First-principles data

The (0001) surface of Co3 Si1 Y2 (R-3m) was studied in r2SCAN meta-GGA, where its vacuum work function equals 2.4 eV.

Within r2SCAN meta-GGA, the (100) surface of Cu4 Sc1 Sn1 (F-43m) is found to have a vacuum work function of 3.7 eV.

Within r2SCAN+rVV10, the (101) surface of S1 Zr3 (P42/n) is found to have a vacuum work function of 3.4 eV.

The (10-10) surface of Sn2 Zr1 (P6222) was studied in r2SCAN meta-GGA, where its vacuum work function equals 3.9 eV.

Within r2SCAN meta-GGA, the (001) surface of Ba5 Sn3 (I4/mcm) is found to have a vacuum work function of 3.2 eV.

Within r2SCAN meta-GGA, the (111) surface of B1 Nb1 Ni1 (Cmcm) (treated as non-magnetic) is found to have a vacuum work function of 4.5 eV.

The (2-1-16) surface of Zr2Te3 (R-3) was studied in r2SCAN+rVV10, where its vacuum work function equals 4.1 eV.

The (31-3) surface of Co13 Fe2 (C2/m) was studied in r2SCAN meta-GGA, where its vacuum work function equals 4.9 eV.